Calculated properties

According to r²SCAN+rVV10 with HSE06 band edges, P63mc AlN(10-10) on R-3c Al2O3(01-12) has a valence band discontinuity ΔEv (positive if higher in AlN) of 1.44 eV and a conduction band discontinuity ΔEc (positive if higher in AlN) of -1.11 eV. At the r²SCAN+rVV10 level, Cs(110) (Im-3m)/B(11-20) (R-3m), fit 2 shows a smallest cross-interface atomic separation of 2.97 Å and a dipole-induced potential shift at the interface of -1.88 eV.